* reaction Rh(EtCp)(CO)2* → Rh(cyclo[C(CHCH3)CHCHCHCH])(CO)2* + H* on Rh(111) precovered with 5.7 NH per nm², A = 1.57 nm²: optB88-vdW//rev-vdW-DF2 (remark: the same calculation in rev-vdW-DF2 missed its lab check on clean surfaces' barriers) activation barrier from the adsorbed reactant 0.87 eV, energy of the transition state relative to the gas-phase reactant -1.67 eV, energy of the transition state less that on the clean surface, both relative to the gas 1.13 eV